Simulation summary

PBEsol predicts that neutral Pt on the Bi site (site 3 of 3) in rhombohedral platinum bismuth antimonide Pt₄Bi₇Sb [R3, rhombohedral] (supercell size: 24 atoms) has a density of states within about 0.4 eV of the Fermi level of 0.428 states/eV per atom.
r2SCAN gives Ge substituting for Si (6-fold site) in NbReSi [P31m] (1 in 9) a density of states within about 0.4 eV of the Fermi level of 0.445 states/eV per atom.